Simulation summary

We ran PBEsol on HSE06 bands + SOC on B2AlN3 (space group I-4m2) and found that its electron mobility averaged over all directions at 300 K is 540.1 cm² V⁻¹ s⁻¹, its electron mobility in the ab plane at 300 K is 492.2 cm² V⁻¹ s⁻¹, its μn (∥ c, T = 300 K) is 635.9 cm² V⁻¹ s⁻¹, its Tr(μh)/3 at T = 300 K is 81.10 cm² V⁻¹ s⁻¹, its μh (⊥ c, 300 K) is 87.96 cm² V⁻¹ s⁻¹ and its out-of-plane (c-axis) hole mobility at 300 K is 67.39 cm² V⁻¹ s⁻¹.